Computed values

| Compound | Theory | Result |
|---|---|---|
| 4H SiC(10-10)/orthorhombic RuP2(001) stack | r2SCAN+rVV10 with HSE06 band edges | barrier height for holes going from SiC to RuP2 -0.910 eV; barrier height for electrons going from RuP2 to SiC 1.19 eV |
| stannite Ag2ZnSnS4(001)/tetragonal WO3(001) stack | r2SCAN+rVV10 with HSE06 band edges | barrier height for holes going from Ag2ZnSnS4 to WO3 1.71 eV; barrier height for electrons going from WO3 to Ag2ZnSnS4 1.38 eV |
| palmierite-type Ba3V2O8(0001)/cubic Rb2O(111) stack | r2SCAN+rVV10 with HSE06 band edges | barrier height for holes going from Ba3V2O8 to Rb2O -1.41 eV; barrier height for electrons going from Rb2O to Ba3V2O8 1.18 eV |
| cubic ZnS(110)/zinc-blende ZnTe(110) stack | r2SCAN+rVV10 with HSE06 band edges | barrier height for holes going from ZnS to ZnTe -1.38 eV; barrier height for electrons going from ZnTe to ZnS -0.00521 eV |